First-principles data

Fm-3m HfN(100) on I-42d CuBSe2(101) | r²SCAN+rVV10 | shortest interatomic distance across the interface 2.02 Å | interface dipole (ID) -1.75 eV
cubic TiN (100)/trigonal Se (10-10) stack | r²SCAN+rVV10 | shortest interatomic distance across the interface 2.61 Å | interface dipole (ID) -1.66 eV
Fm-3m CaSe(100) on Fd-3m Si(100) | r²SCAN+rVV10 | shortest interatomic distance across the interface 2.48 Å | interface dipole (ID) -1.70 eV
P42/mnm TaO2(100) on Pnma SnSe(100) | r²SCAN+rVV10 | shortest interatomic distance across the interface 2.34 Å | interface dipole (ID) 1.21 eV